* rutile germanium oxide: PBEsol (remark: the same calculation in r2SCAN+rVV10 missed its lab check) static k value (at 0 K) 14.3
* adsorbate-free Pt(111), one impact of a neutral 6.8 eV Xe atom, incident at 30° from the normal, on a line that passes 0.53 Å from Pt at the top and 0.58 Å from Pt 2.3 Å below the top, slab at 0 K, depths below the host's highest atom, negative above it: r2SCAN molecular dynamics (remark: one trajectory, not a mean) lattice kinetic energy of the slab at time 130.2 fs 3.25 eV, lattice kinetic energy of the slab at time 172.2 fs 2.52 eV, lattice kinetic energy of the slab at time 208.2 fs 1.75 eV, lattice kinetic energy of the slab at time 244.2 fs 1.56 eV, lattice kinetic energy of the slab at time 280.2 fs 1.64 eV, lattice kinetic energy of the slab at time 322.2 fs 1.94 eV
* the aqueous half-reaction [MoOF(OH)3]⁻ + H2O + H⁺ + e⁻ ⇌ [MoF(OH)4(H2O)]⁻: ωB97M-V/C-PCM//B3LYP-D4 with no outer waters (remark: the same calculation in ωB97M-V/SMD missed its lab check) standard potential E° vs. SHE -0.67 V
* splitting of Si(OH)3-OH at its Si-O bond by NH3 with water as the solvent, associative alternative to the lowest reaction path identified, at 1 M etchant with 3 more explicit waters: ωB97M-V/C-PCM//B3LYP-D4 (remark: this method missed its lab check) Δ‡G at 25 °C (greatest increase from the reactants or any preceding local minimum) 110.3 kJ mol⁻¹
* bond scission of adsorbed CH3CHNCH3 that gives CH3CNCH3* and H* on copper (111): harmonic transition-state theory on optB88-vdW//rev-vdW-DF2 (remark: the same calculation in rev-vdW-DF2 missed its lab check on barriers) log10(k_f/s⁻¹) at 200 °C 2.8, log10(k_f/s⁻¹) at 300 °C 4.6, log10(k_f/s⁻¹) at 400 °C 5.8, base-10 logarithm of the per-site reverse rate constant in s⁻¹ at 300 °C and unit coverages 7.4, log₁₀ of the surface reaction probability per collision from the gas phase at 300 °C -5.3
* Si at the Σ5 (210)[001] symmetric tilt grain boundary of Rh (fcc), Rh-site substitution, solute areal density 1.24 nm⁻²: r2SCAN minimum Si-Rh distance 2.29 Å, Bader charge on the silicon solute 1.02 e, grain boundary expansion relative to the clean boundary, measured along the boundary normal -0.05 Å
* reaction H2* + Cl* → HCl* + H* on Si-terminated MnP-type RhSi(011) (axes b < a < c): optB88-vdW//rev-vdW-DF2 (remark: not checked against measurements) reaction energy with each species adsorbed separately 0.82 eV
* pseudomorphic osmium on the bare (0001) surface of θ-phase TaN terminated by tantalum: PBEsol (remark: the same calculation in r2SCAN+rVV10 missed its lab check on wetting) energy per atom to add ML 1, referenced to strain-free bulk metal (negative if wetting) 0.02 eV, incremental formation energy per atom of layer 2 vs. unstrained bulk metal 0.63 eV, incremental formation energy per atom of layer 3 vs. unstrained bulk metal 0.26 eV, formation energy of the first monolayer per unit area, from the bulk metal and the bare substrate 0.04 J/m^2, average energy per atom to desorb the whole first monolayer as free atoms 9.44 eV